{"compound": "bare Ru(0001)", "system": "surface Ru atom (bonded to H and 9 Ru, and to N of the adsorbate; 0.1 Å above the adsorbate-free surface's top heavy atom) beside the adsorbed product of the step NH2* → NH* + H* (earlier: NH2 is adsorbed alone), coverage 0.99 per nm²", "method": "PBEsol ΔSCF on r2SCAN+rVV10 geometries", "remark": "the product may have lower forms", "Ru 3d5/2 binding energy (referenced to the Fermi level, calibrated to one measured line) [eV]": 279.92, "Ru 3d5/2 binding energy shift relative to the substrate peak [eV]": -0.07}